Calculated properties

| Crystal | Space group | Case | Theory | Remark | Formation energy [eV] |
|---|---|---|---|---|---|
| Zr2PdSi2 | Immm | neutral Pd on the Si site, 35-atom cell, chemical potentials of the pure elements | GGA-PBEsol | - | 1.35 |
| Cd6STe5 | C222 | neutral missing Cd atom (next to 4 Te), 24-atom cell, chemical potentials of the pure elements | SCAN | doubtful: it includes the strain energy of another functional's geometry | 2.81 |
| In4Ga3As7 | P1 | neutral As on the Ga site (site 2 of 3), 28-atom cell, chemical potentials of the pure elements | r²SCAN | - | 2.18 |
| ordered Ge0.5Si0.5O2 | P2221 | neutral missing O atom (next to 1 Ge and 1 Si), 24-atom cell, chemical potentials of the pure elements | HSE | - | 4.12 |